rev-vdW-DF2 run on Ru(C2H5)Cp(CO)2 adsorbed on Ru(10-15) precovered with 5.9 O per nm², 1.69 nm² cell (remark: the layer rearranges into a higher form than its reference, and a lower one may exist; the search may have missed a lower arrangement of the layer) finished: nearest-neighbor distance from adsorbate Ru to surface Ru = 2.70 Å, minimum adsorbate–surface C–Ru distance = 2.10 Å, minimum adsorbate–surface O–Ru distance = 2.18 Å, maximum Ru–C bond distance in the adsorbate = 2.30 Å, maximum C–C bond distance in the adsorbate = 1.52 Å, maximum C–O bond distance in the adsorbate = 1.24 Å